Calculated properties

When SbGa3N4 (space group Cm) is calculated with DFT (r2SCAN), the directionally averaged hole effective mass (harmonic mean) is 0.846 m_e.

We ran HSEsol on Sc4RuCo (space group I422) (at p = 4 GPa) and found that its theoretical energy band gap is 0.00 eV.

When InAlPSb (space group Pmmm) is calculated with PET-OMAD-S (machine-learned potential) (remark: without LO-TO splitting), the highest phonon wavenumber at q = 0 (without LO–TO splitting) is 189 cm⁻¹.

When CsNa2BiSe4 (space group I-42m) is calculated with RS-DDH, the theoretical energy band gap is 1.76 eV.

We ran DFT (r2SCAN) on NaLiV2S4 (space group P-3m1) (fixed NaLiTa2S4 cell) and found that its bulk modulus K is 58 GPa.

When Ca2SiTe4 (space group P2/m) is calculated with hybrid DFT (HSE06), the average DOS within approximately ±0.4 eV of the Fermi level is 0.291 states/eV per atom.

When TiSiC2 (space group P-4m2) is calculated with DFT (r2SCAN), the volume is 11.7 A^3/atom.

We ran r²SCAN+D3(BJ) on SnAu2H8 (space group P-1) (uniaxial [100] strain of -0.8%) and found that its unit-cell edge length a is 4.552 Å, its length of lattice vector b is 4.966 Å, its cell length c is 6.116 Å, its mass density is 7.090 g/cm³, its mean NN distance is 1.733 Å and its d_min(Au–first shell) is 1.700 Å.

As measured, MgTiO3 (geikielite (hexagonal), R-3) has a refractive index of 2.19 (mean index). When MgTiO3 (space group R-3c) is calculated with M08-SO, the photon energy at which the absorption coefficient reaches 10 μm⁻¹ is 7.452 eV, the R(589 nm) is 10.27 %, the n at 589 nm is 1.943, the extinction coefficient κ (λ = 589 nm) is 0.000, the n at 193 nm is 2.327 and the extinction coefficient κ (λ = 193 nm) is 0.000.

We ran EAM (force field) on Pt4Co2PdNi (space group Amm2) and found that its lowest zone-center optical phonon frequency (negative if imaginary) is 66.31 cm⁻¹.

We ran sX-LDA on Ag6Si2O7 (space group C2/m) and found that its theoretical Eg (direct) is 1.481 eV.

When Na3Cu3P2S8 (space group P1) is calculated with hybrid DFT (HSE06), the theoretical energy band gap is 3.18 eV.

When ZrNbSi2Bi2 (space group P4mm) is calculated with WC, the volume is 20.1 A^3/atom.

We ran DFT (r2SCAN) on In3Sn5 (space group Pmmm) and found that its enthalpy of formation is 0.14 eV atom⁻¹.

When gamma-GaSe (space group R3m) (+2.4% uniaxial strain along [1-100]) is calculated with rev-vdW-DF2, the elastic strain energy is 3.359 meV atom⁻¹ and the uniaxial tensile stress (negative in compression) is 1.881 GPa.

When Hf5Ga2C3 (space group R-3m) (ε_biax = +1.6% in the (10-10) plane) is calculated with DFT (r2SCAN), the strain perpendicular to the (10-10) plane is -0.700 %.